Calculated properties

When a neutral Ta vacancy (V_Ta) in O6ScTaZr (space group P42nm, tetragonal) (36-atom supercell) is calculated with LDA, the total magnetization of the cell is 5 μ_B and the highest spin magnetic moment among all atomic sites is 1.023 μ_B. We ran r2SCAN-L on Bi at the Ti position (Bi_Ti) (5-fold site) in GeHfO8Ti2 (space group Cm, monoclinic) (substituted fraction x = 1/6) and found that its total magnetization of the cell is 1 μ_B and its highest spin magnetic moment among all atomic sites is 0.196 μ_B. We ran PBEsol on C substituting for N (site 2 of 4) in Ga6AlN7 (space group I-4m2) (14.3% C) (remark: doubtful) and found that its total magnetization of the cell is 0.429 μ_B and its highest spin magnetic moment among all atomic sites is 0.253 μ_B. We ran r2SCAN on a neutral Am vacancy (V_Am) in AmBrO (space group P4/nmm, tetragonal) (24-atom supercell) and found that its total magnetization of the cell is 39 μ_B and its highest spin magnetic moment among all atomic sites is 5.218 μ_B. We ran r2SCAN+rVV10 on a neutral vanadium antisite on the Ac site in AcN4VZn2 (space group I-42m, tetragonal) (32-atom supercell) and found that its total magnetization of the cell is 2 μ_B and its highest spin magnetic moment among all atomic sites is 1.451 μ_B. We ran LDA on S at the Br position (S_Br) (site 2 of 2) in Br6K2RbSb (space group R3, rhombohedral) (substituted fraction x = 1/18) and found that its total magnetization of the cell is 1 μ_B and its highest spin magnetic moment among all atomic sites is 0.201 μ_B. We ran PBEsol on P substituting for S (site 2 of 6) in Cd3Zn5S6Te2 (space group P3m1) (1 in 18) (remark: doubtful) and found that its total magnetization of the cell is 0.190 μ_B and its highest spin magnetic moment among all atomic sites is 0.038 μ_B. When a neutral Ga antisite on the As site (Ga_As) in AsGa4NP2 (space group P-4m2, tetragonal) (32-atom supercell) is calculated with PBEsol+D3 (remark: doubtful: the moment doesn't fit the electron count, so bands are partly filled on this k-mesh), the total magnetization of the cell is 0.664 μ_B and the highest spin magnetic moment among all atomic sites is 0.072 μ_B. When a neutral Zn-on-Si antisite in Zn2SnSi2O8 (space group C2/m) (26-atom cell) is calculated with WC (remark: doubtful: the moment doesn't fit the electron count, so bands are partly filled on this k-mesh), the total magnetization of the cell is 0.517 μ_B and the highest spin magnetic moment among all atomic sites is 0.118 μ_B. We ran LDA on P substituting for O (next to 3 Ca and 3 Mg) in Ca2MgO3 (space group P-3m1) (1 in 12) and found that its total magnetization of the cell is 1 μ_B and its highest spin magnetic moment among all atomic sites is 0.679 μ_B. When a neutral In vacancy (V_In) (site 2 of 3) in Al2In3P5 (space group Cm, monoclinic) (30-atom supercell) is calculated with PBEsol (remark: doubtful: the moment doesn't fit the electron count, so bands are partly filled on this k-mesh), the total magnetization of the cell is 1.474 μ_B and the highest spin magnetic moment among all atomic sites is 0.334 μ_B. When S at the Br position (S_Br) in Br2I2Nb (space group Immm, orthorhombic) (substituted fraction x = 1/12) is calculated with r2SCAN+D3(BJ)-ATM, the total magnetization of the cell is 1 μ_B and the highest spin magnetic moment among all atomic sites is 0.534 μ_B. We ran r2SCAN on N substituting for S (site 2 of 4) in SrB2S4 (space group Cc) (1 in 24) and found that its total magnetization of the cell is 1 μ_B. We ran vdW-DF2 on a neutral Fe vacancy (V_Fe) (site 1 of 5) in CoFe7 (space group Pmmm, orthorhombic) (32-atom supercell) (remark: doubtful) and found that its total magnetization of the cell is 70 μ_B. When P substituting for O in MgCdZn2O4 (space group I-4) (1 in 16) is calculated with PBEsol (remark: doubtful), the total magnetization of the cell is 0.333 μ_B and the highest spin magnetic moment among all atomic sites is 0.113 μ_B. When a neutral O vacancy (site 3 of 3) in ScVP2O8 (space group C2/m) (36-atom cell) is calculated with r2SCAN+D3(BJ), the total magnetization of the cell is 6 μ_B and the highest spin magnetic moment among all atomic sites is 1.615 μ_B.